First-principles data

Q: What does GGA-PBE give for CsNaOs4O12 (space group I-4m2) (remark: doubtful: it includes the strain energy of another functional's geometry)?
A: The E_form is -1.17 eV per atom.

Q: What does vdW-DF-C09 give for B20 PtAl (space group P213)?
A: The mean atomic volume is 14.7 Å3/atom.

Task: estimate the PET-OMat-S+D3(BJ) (machine-learned potential) result for Mo2SSe2Te (space group Pm).
Answer: lowest optical-branch frequency at the BZ center (negative for an imaginary mode) 26.94 cm^-1

Task: estimate the GGA-PBEsol result for Li3Ag3PAs (space group P3m1) (at 20 GPa).
Answer: volumetric strain -19.55 %

Task: estimate the r2SCAN meta-GGA result for Cu4Cd4AsP3 (space group P-43m) (on the lattice of Cu4Zn4AsP3).
Answer: electronic DOS in a window of about ±0.4 eV centered on the Fermi energy 0.032 states/eV per atom

Task: estimate the GGA-PBEsol result for Cr3Si (space group Pm-3n).
Answer: lowest optical-branch frequency at the BZ center (negative for an imaginary mode) 218.1 cm^-1

Task: estimate the GLLB-SC result for SnC (space group P63mc) (+3% biaxial strain in the (0001) plane).
Answer: electron band mass 0.06 mₑ

Q: What does PBE0@PBE give for MgPb2Se2Te (space group Imm2)?
A: The computed smallest direct gap is 1.894 eV.

Task: estimate the GGA-PBEsol result for γ-Mg2SiO4.
Answer: cell length a 8.077 Å, calculated density 3.547 g/cm3 and average nearest-neighbor distance 1.785 Å
When it is measured, a = 8.085 Å (spinel) and the density is 3.563 g/cm³ (γ (ringwoodite), 298 K).

Q: What does HSE06@PBE give for MgSnGe2N4 (space group Cm)?
A: The computed band gap is 1.58 eV.

Task: estimate the r2SCAN meta-GGA result for Ba2CaSn3O9 (space group P-3m1).
Answer: computed band gap 1.89 eV

Task: estimate the PBE+D3(BJ) result for TaMo2ReS8 (space group P-6m2).
Answer: calculated density 6.407 g/cm3, average nearest-neighbor distance 2.413 Å, cell length a 3.205 Å, c 23.77 Å and mean bond length between the Ta site and its 6 nearest neighbours 2.445 Å

Q: What does GFN1-xTB (tight binding) give for Al5PAs4 (space group I-4m2)?
A: The lowest optical-branch frequency at the BZ center (negative for an imaginary mode) is 54.23 cm^-1.

Q: What does SevenNet-0 (machine-learned potential) give for Ag2CuSn (space group Pm) (-1.2% biaxial strain in the (001) plane)?
A: The mean atomic volume is 17.8 Å3/atom.

Task: estimate the PBE+D3(BJ) result for GaTe (space group P63/mmc) (on the lattice of GaSe).
Answer: average nearest-neighbor distance 2.477 Å and mean bond length between the Te site and its 3 nearest neighbours 2.583 Å

Task: estimate the DFT-LDA result for Sc3AlGe (space group Pm-3m).
Answer: G_Hill 41.89 GPa, E_VRH 104.6 GPa, stiffness matrix element C11 191.6 GPa, stiffness matrix element C12 8.22 GPa, stiffness matrix element C44 23.26 GPa and ν_VRH 0.249

Q: What does HSE06 hybrid DFT give for LiInW2O8 (space group P2)?
A: The computed band gap is 4.54 eV.

Task: estimate the PET-MAD-S 1.6 (machine-learned potential) result for HgPbSe2 (space group P4/mmm).
Answer: lowest optical-branch frequency at the BZ center (negative for an imaginary mode) 29.38 cm^-1

Q: What does PBE+U give for CdGeFe2O5 (space group P21/m)?
A: The mean atomic volume is 12.8 Å3/atom.

Q: What does r2SCAN meta-GGA give for chalcopyrite CdSiAs2 (+4.5% biaxial strain in the (001) plane)?
A: The mean atomic volume is 24.6 Å3/atom.

Q: What does SevenNet-0+D3(BJ) (machine-learned potential) give for LiBaF3 (space group Pm-3m)?
A: The bulk modulus B is 68 GPa.
In the lab, LiBaF3 (Pm-3m) shows a bulk modulus of 74.24 GPa (single crystal, 293 K, adiabatic, ultrasonic pulse).

Q: What does GGA-PBEsol give for MgHgS2 (space group P-4m2) (-2.4% biaxial strain in the (001) plane)?
A: The cell length a is 4.014 Å, the c is 5.863 Å, the calculated density is 5.079 g/cm3, the average nearest-neighbor distance is 2.461 Å, the shortest bond length from Mg to its first coordination sphere is 2.437 Å and the maximum first-shell bond length around magnesium is 2.437 Å.

Q: What does GGA-PBEsol give for ZrW5N6 (space group C2/m)?
A: The E_form is -0.37 eV per atom.

Task: estimate the GGA-PBEsol result for VRuNb2O8 (space group Immm) (+2% biaxial strain in the (001) plane) (remark: doubtful).
Answer: electronic DOS in a window of about ±0.4 eV centered on the Fermi energy 0.527 states/eV per atom, electron spin polarization in an energy window around E_F 61.24 %, largest on-site spin moment 1.228 Bohr magnetons, energy relative to the unstrained structure 14.81 meV/atom and mean in-plane normal stress in the tension-positive convention 10.84 GPa